Simulation summary

## In₂Al₈P₅Sb₂As₃ (#8)
MACE-MPA-0 (machine-learned potential) results
Hill-averaged shear modulus G_H: 32.27 GPa
Young's modulus (Voigt–Reuss–Hill average): 84.53 GPa
highest phonon frequency at q = 0 for the cell used in the calculation: 408.4 1/cm
ΔH_mix relative to In₂Al₈P₅Sb₅ (Cm) and In₂Al₈P₅As₅ (Cm): 4.939 meV per atom
Voigt-Reuss-Hill Poisson ratio ν_VRH: 0.310
empirically predicted hardness H_V: 4.873 GPa

## Y₂In₂Al₃GaO₁₂ (#146)
PBEsol results
cell volume per atom: 11.0 Å3/atom